First-principles data

1. gas-phase reaction In(NEtMe)3 + H2S → In(NEtMe)2(SH) + HNEtMe: transition-state theory on ωB97M-V (remark: not checked against measurements; the reactants first form a complex; the barrier from the reactants' complex may be much higher) log10(k′/s⁻¹), with k′ the pseudo-first-order rate constant at 100 Pa co-reactant and 200 °C 4.6, log10(k′/s⁻¹), with k′ the pseudo-first-order rate constant at 100 Pa co-reactant and 300 °C 4.0, log10(k′/s⁻¹), with k′ the pseudo-first-order rate constant at 100 Pa co-reactant and 400 °C 3.7
2. gas-phase dissociative ionization e⁻ + SnCl3(NEt2) → SnCl3⁺ + NEt2 + 2 e⁻: r2SCAN-D4//ωB97X-D3(BJ) (remark: not checked against measurements) thermodynamic energy threshold E_thr at 0 K 10.99 eV
3. the reaction SiCl3N(C(CH3)(NCH3))(CH3)* → Me-amd* + SiCl3* on Si-terminated NiSi2(111), Me-amd: N,N'-dimethylacetamidinate: r2SCAN+rVV10//rev-vdW-DF2 (remark: the same calculation in rev-vdW-DF2 missed its lab check; a lower, chelated state may have been missed; only an estimate, as no saddle converged) reaction barrier measured from the adsorbed reactant 1.16 eV
4. solid Al2(tBu)4(N2H4)(N2H2), molecular crystal, SG C2/c, 2 f.u./primitive cell: rev-vdW-DF2 average Al-N bond distance 1.970 angstrom, average Al-C bond distance 2.009 angstrom, minimum intermolecular N–H distance 1.91 angstrom, closest intermolecular N···N contact 2.86 angstrom, closest intermolecular H···H contact 2.18 angstrom, minimum intermolecular Al–N distance 4.35 angstrom
5. gaseous SiClI2, name: chlorodiiodosilyl radical: ωB97M-V without VV10//ωB97X-D3(BJ) (remark: not checked against measurements) rotationally averaged electronic polarisability in the static limit 17.1 Å^3
6. dissociation of adsorbed HCOO into adsorbed CO2 and H on Ru(10-11): harmonic transition-state theory on rev-vdW-DF2 (remark: this method missed its lab check on barriers) base-10 logarithm of the forward reaction rate constant in s⁻¹ at 200 °C 8.0, base-10 logarithm of the forward reaction rate constant in s⁻¹ at 300 °C 8.8, base-10 logarithm of the forward reaction rate constant in s⁻¹ at 400 °C 9.3, 300 °C reverse rate constant per site at unit coverages, log10(k/s⁻¹) 7.3
7. wurtzite AlN co-doped with Zn (8.33% of cation sites) and Si (8.33% of cation sites), (0001) film, in-plane biaxial strain +2%, a single quasi-random Al40Zn4Si4N48 configuration: DFT (PBEsol) (remark: the same calculation in r2SCAN+rVV10 missed its lab check) ε∞ perpendicular to c 4.77, high-frequency relative permittivity ε∞ along c 4.98
8. bare Cu(111), I atom (bonded to 3 Cu of the surface) of reacted SiH2I2 (split into H2ISi (on Cu) and I (on Cu)), coverage 1.14 per nm²: RPBE ΔSCF on r2SCAN+rVV10 geometries (remark: its lab check passed, but had no case like this; other products may be lower) binding energy of the I 3d5/2 photoemission line (zero at the Fermi level, calibrated using one measured line) 619.46 eV
9. O at the asymmetric 33.6° grain boundary (-2 -13 5)/(-3 -3 2) (Σ33) in bcc Mo, lowest-lying configuration found, 5.73 solute atoms nm⁻²: r2SCAN meta-GGA (remark: a lower structure may exist) nearest-neighbour O–Mo spacing (minimum) 1.96 angstrom, ⟨q_Bader⟩ of solute O -1.18 e, mean Voronoi volume of the oxygen solutes 11.5 Å^3
10. SiOCH model surface of methylated a-SiO2 (2.8 Si-CH3/nm², 1.4 OH/nm²), reaction O-H* + Si(OH)(OtBu)3 → O-Si(OtBu)3* + H2O (Si(OH)(OtBu)3 = tris(tert-butoxy)(hydroxy)silane), 1.45 nm² surface unit cell: ωB97M-V//r2SCAN+rVV10 (remark: not checked against measurements; one patch of a glass that a learned potential made; the slab may have a lower form) reaction energy from the separated reactants to the adsorbed products -1.16 eV, reaction energy between isolated reactants and isolated products -0.82 eV, desorption energy E_des of the gas-phase product 0.34 eV
11. Si–O bond cleavage in the silicon oxynitride cluster model SiF3-OSi(NH2)3 by OH⁻ in aqueous solution, 3 additional explicit water molecules, 1 M etchant, associative mechanism: ωB97M-V/C-PCM//B3LYP-D4 (remark: this method missed its lab check) activation free energy at 25 °C (largest rise from the reactants or any earlier minimum) 61.7 kJ mol⁻¹, common logarithm of the transition-state theory (TST) rate per bond per second in 1 molar etchant at 25 °C 2.0
12. RuAl (Pm-3m), H trapped at a vacancy of Ru, H next to 1 Ru, including the vacancy's formation, H taken from H2 gas, removed Ru referred to the pure element: RPBE on rescaled r2SCAN geometries (remark: not checked against measurements) solution energy without ZPE correction 1.60 eV, ΔE_sol (with r2SCAN ZPE correction) 1.65 eV
13. bare NiAl (110) substrate, surface Al atom (bonded to 6 Ni and 2 Al, and to F and N of the adsorbate; 0.3 Å above the adsorbate-free surface's top heavy atom) beside reacted NF3 (split into N (on Al and Ni) and 3 × F (on Al)), adsorbate coverage of 1.08 per nm²: r2SCAN+rVV10 (remark: other products may be lower) shortest Al–Ni bond length 2.60 angstrom, length of the longest aluminum–nickel bond 2.79 angstrom, smallest bond length d(Al–Al) 3.00 angstrom, max. Al-Al bond distance 3.01 angstrom, distance from surface Al to the bonded F atom of the adsorbate 1.67 angstrom, distance from surface Al to the bonded N atom of the adsorbate 1.95 angstrom
14. Gd-doped layered hexagonal AlN (8.33% of cation sites, layers held flat), epitaxial constraint: wurtzite-phase (0001), biaxial strain +1%, single quasirandom configuration, Al44Gd4N48: HSE06 on r2SCAN+rVV10 geometries (remark: not checked against measurements) total energy relative to the wurtzite-structure film 351.2 meV per formula unit
15. 2H-AlN, V(Al) center, charge 0, spin 3/2, about C3v symmetry, nucleus: N with 4 Al at 1.88 to 1.91 Å, 5.04 Å from the atom with the most spin, mean of 3 alike: HSE06 hybrid DFT a_iso(¹⁴N) 0.73 MHz, dipolar hyperfine coupling T of ¹⁴N (A∥ = A_iso + 2T) 0.50 MHz, ¹⁴N nuclear quadrupole coupling constant 0.09 MHz, integrated spin magnetization in the atom's Voronoi volume 0.024 electrons, s-orbital spin population in the atom's PAW sphere 0.001 electrons, integrated p spin density inside the atomic PAW sphere 0.018 electrons
16. gaseous NbF4(NHMe), name: tetrafluoro(methylamido)niobium: B2GP-PLYP-D3(BJ)//ωB97X-D3(BJ) (remark: not checked against measurements; the ion is at best metastable) adiabatic ionization potential 9.32 eV
17. gas-phase reaction Hf(CH3O)3Cp + C6H5OH → Hf(OC6H5)(CH3O)3 + CpH, second reactant: a molecular model of a phenolic hydroxyl; surface modeled: an oxidised carbon mask, or a resist: transition-state theory with Eckart tunneling on PBE0-D3(BJ)//ωB97X-D3(BJ) (remark: not checked against measurements; part of the path wasn't followed, so the barrier may be higher) log10(k∞/cm³ molecule⁻¹ s⁻¹) at 100 °C -22.6, log10(k∞/cm³ molecule⁻¹ s⁻¹) at 200 °C -21.3, log10(k∞/cm³ molecule⁻¹ s⁻¹) at 300 °C -20.5, log10(k∞/cm³ molecule⁻¹ s⁻¹) at 400 °C -19.8
18. wurtzite GaN, (Mn(Ga)–V(Ga)) defect complex, total magnetic moment 3 μB for q = -2 and 4 μB for q = -3: HSE06 hybrid DFT generalised configuration coordinate offset ΔQ between the -2 and -3 charge states 1.54 amu^½ Å, maximum ionic displacement between the -2 and -3 charge states 0.17 angstrom
19. one V atom on free-standing monolayer 1H-TaS2 with one S vacancy in the upper face: r2SCAN+rVV10 on rev-vdW-DF2 geometries (remark: this method missed its lab check; noisy, as this method makes the sheet falsely magnetic; a lower state that displaces an atom of the sheet isn't counted; a site away from the opening is lower) binding energy at the most stable site, relative to the free atom (positive = bound) 4.27 eV, ΔE at the most stable site, relative to an adatom on the defect-free sheet 0.26 eV
20. organosilicate glass (SiCOH) with one methyl group to each Si (modelled as Si22C22O33H66), reaction Si-O + H2 → Si-H + H-O of one molecule with one Si-O bond, at one 1.64 Å bond picked as typical, with the attacked Si bonded to 2 O and 2 C, and the leaving O to 2 Si at an angle of 149° to the bond: rev-vdW-DF2 on r2SCAN+rVV10 geometries (remark: the same calculation in r2SCAN+rVV10 missed its lab check on reaction energies; the glass is a bond-switching model) reaction energy ΔE referenced to the isolated molecule and the bare glass, negative if favorable 1.15 eV
21. isolated system of one neutral nitrogen atom and one neutral technetium atom, lowest state found, impact parameter b = 0, vs. Ecm: scalar-relativistic CCSD(T) (remark: not checked against measurements) distance of closest approach r0 at E = 1000 eV 0.4212 angstrom
22. amorphous ZrO2 on amorphous Al2O3, mean line of the regular Al atoms inside the amorphous Al2O3 in a stack: r2SCAN ΔSCF on HSE06 geometries (remark: one small model of the interface) Al 2p core level to amorphous ZrO2 VBM energy separation (calibrated to one measured peak) 72.52 eV
23. Si0.5Ge0.5(100)-(2×1), with one H on each dimer atom, after replacing 1.6 H per nm² by Cl, removal of one surface atom as SiCl(g), 1.23 nm² cell: r2SCAN+rVV10 (remark: not checked against measurements; an upper bound; one random arrangement of the alloy) ΔE_rem (minimum over sites found, any ligands supplied by the surface) 5.77 eV
24. Si-I, (Zn(Si)–Cu(i)) defect complex, charge +1, spin 1, about C3v symmetry, nucleus: Si with 3 Si at 2.35 Å, 1 Zn at 2.55 Å and 1 Cu at 2.58 Å, with the most spin, mean of 3 alike: r2SCAN on HSE06 geometries (remark: the ground state is unsure; probably depends on the cell's size; the isotropic part lacks core polarization) ²⁹Si isotropic hf coupling (Axx + Ayy + Azz)/3 -28.5 MHz, axial component b of the ²⁹Si hyperfine tensor (A∥ = a + 2b) -10.7 MHz